Computed values

With PET-OMat-S (machine-learned potential), we obtain for YCsTe$_{2}$ (No. 164) a formation enthalpy of -1.39 eV atom⁻¹. Calculations on TiNa$_{2}$TeO$_{6}$ (No. 146) with MACE-MPA-0 (machine-learned potential) yield a cell volume per atom of 12.9 A^3/atom. Calculations on gamma′-Co$_{3}$Ti with WC yield a calculated electronic band gap of 0.00 eV. Calculations on GaFe$_{5}$ (No. 12) (uniaxially strained by +2.4% along [010]) with PET-OMat-S (machine-learned potential) yield an elastic strain energy of 3.923 meV per atom and a uniaxial stress σ (positive in tension) of 4.426 GPa. Calculations on MgSn2HgSe4 (P2/m) with DFT (PBEsol) (remark: without LO-TO splitting) yield a highest Γ-point phonon frequency of 208 1/cm. With DFT (r2SCAN), we obtain for Al$_{2}$GaHf (No. 123) an out-of-plane (c-axis) ρλ product of 8.911 10⁻¹⁶ Ω m². With DFT (PBEsol), we obtain for NiFe$_{7}$ (No. 166) an incompressibility of 179 GPa. Calculations on magnesium selenide (No. 36) with TASK yield a calculated electronic band gap of 5.15 eV. Experimentally, MgSe (zincblende, F-43m) has a band gap of 4.0 eV. With DFT (PBEsol), we obtain for CoPdSi$_{2}$ (No. 4) an incompressibility of 209 GPa. With DFT (PBEsol), we obtain for chalcopyrite magnesium silicon arsenide (remark: doubtful) a low-frequency dielectric constant of 12.5. Calculations on ordered CaGe$_{0.5}$Si$_{0.5}$N$_{2}$ (No. 82) with DFT (PBEsol) (remark: without LO-TO splitting) yield a highest Γ-point phonon frequency of 830 1/cm. Calculations on sodium nickel oxide (No. 14) (shear strain of +1.5% between the [100] and [010] directions) with DFT (r2SCAN) yield a magnetic moment of 0.25 μB/atom. Calculations on Pt$_{2}$TiO$_{6}$ (No. 162) with SCAN yield a calculated direct band gap of 1.267 eV. Calculations on Fr2NaGaCl6 (Fm-3m) with N12 (remark: doubtful) yield a directionally averaged hole effective mass (harmonic mean) of 2.075 mₑ. With optB86b-vdW, we obtain for HfPS (No. 129) a wavenumber of the lowest-lying optical phonon at the Brillouin zone centre (negative if imaginary) of 73.39 1/cm. Calculations on ordered Al$_{0.5}$Ga$_{0.5}$As$_{0.75}$Sb$_{0.25}$ (No. 38) with hybrid DFT (HSE06) yield a formation enthalpy of -0.45 eV atom⁻¹.